DFT results

amorphous In-Ga-Zn-O (In:Ga:Zn = 2:1:1), In atom (bonded to 6 O; 2.22 Å from the defect) at an O vacancy (charge +2; the missing O was bonded to 4 In; nearest metals In at 2.1 Å, In at 2.2 Å, In at 2.6 Å, In at 2.9 Å and In at 3.5 Å) | HSE06 on r2SCAN geometries (remark: such values missed their lab check, which had only other elements; a learned potential made the glass) | C_Q (e²qQ/h) of ¹¹⁵In 250 MHz
amorphous In-Ga-Zn-O (In:Ga:Zn = 5:1:6), In atom (bonded to 5 O; 3.07 Å from the defect) at interstitial H (charge -1; as a hydroxyl; nearest metals Zn at 2.4 Å, In at 2.6 Å, In at 2.8 Å, In at 2.9 Å and In at 3.1 Å) | LAK on r2SCAN geometries (remark: such values missed their lab check, which had only other elements; a learned potential made the glass; metals trap two of the electrons, and in HSE06 such forms are almost never as stable as charge +1; includes a lasting rearrangement of the glass; the sign means little, as η is near 1) | C_Q (e²qQ/h) of ¹¹⁵In -212 MHz
a-InGaZnO$_{4}$ (cooling rate 270 K/ps), In atom (bonded to 5 O at 2.06 to 2.29 Å), pristine structure from quench run 8 | LAK on r2SCAN geometries (remark: such values missed their lab check, which had only other elements; a learned potential made the glass) | C_Q (e²qQ/h) of ¹¹⁵In 190 MHz
amorphous In-Ga-Zn-O (In:Ga:Zn = 4:1:1), In atom (bonded to 5 O; 3.51 Å from the defect) at an O vacancy (charge 0; the missing O was bonded to 2 In, 1 Ga and 1 Zn; nearest metals Ga at 1.3 Å, In at 2.0 Å, In at 2.4 Å, Zn at 2.5 Å and In at 3.5 Å) | HSE06 on r2SCAN geometries (remark: such values missed their lab check, which had only other elements; a learned potential made the glass) | C_Q (e²qQ/h) of ¹¹⁵In -201 MHz